MACE-MPA-0 (machine-learned potential) run on orthorhombic ordered BaSe0.5S0.25Te0.25 (space group #47) finished: ΔE_f = -2.0 eV atom⁻¹
optB88-vdW run on trigonal CGa2Hf4N (space group #164) (remark: doubtful: it includes the strain energy of another functional's geometry) finished: ΔE_f = -1.1 eV atom⁻¹
GGA-PBEsol run on orthorhombic MgCrO4 (magnesium chromate(VI)) (space group #63) finished: ΔE_f = -2.2 eV atom⁻¹; vs expt.: MgCrO4 (phase not stated): formation enthalpy = -321.1 kcal/mol (298 K)
rVV10 run on AgGaSSe (space group C2/m) finished: ΔE_f = -0.2 eV atom⁻¹
HSE run on cubic As4Si3 (space group #227) (remark: doubtful: it includes the strain energy of another functional's geometry) finished: ΔE_f = 0.1 eV atom⁻¹
r²SCAN+SOC run on Zr3Nb2WN6 (space group P3m1) finished: ΔE_f = -1.3 eV atom⁻¹
r²SCAN run on tetragonal ordered Hf0.5Zr1.5Pd (space group #99) finished: ΔE_f = -0.5 eV atom⁻¹
r²SCAN run on monoclinic ordered AlP0.4As0.6 (space group #5) finished: ΔE_f = -0.7 eV atom⁻¹
r²SCAN+D3(BJ) run on rhombohedral IrLiTe2 (space group #166) finished: ΔE_f = -0.5 eV atom⁻¹
rVV10 run on hexagonal SeSnTe (space group #186) (remark: doubtful: it relaxed to a cell whose proportions differ from the given one's by over 8%) finished: ΔE_f = -0.2 eV atom⁻¹
GGA-PBEsol run on trigonal Ge7Si3Sn2 (space group #156) finished: ΔE_f = 0.1 eV atom⁻¹
OFR2 run on trigonal CMo2N2Zr (space group #156) finished: ΔE_f = -0.7 eV atom⁻¹